We ran r²SCAN+rVV10 on a 2-atom tungsten nucleus on the graphene surface (lowest flat-lying form) and found that its shortest W-W internuclear distance in the cluster is 2.19 angstrom, its closest contact with a surface C atom is 2.29 angstrom, its net atomic charge summed over the cluster, Bader method is 0.72 e, its Σm_Hirshfeld over the cluster atoms (spin only) is 0.0 Bohr magnetons and its adhesion energy relative to the free cluster frozen in its supported geometry (positive = bound) is 1.22 eV.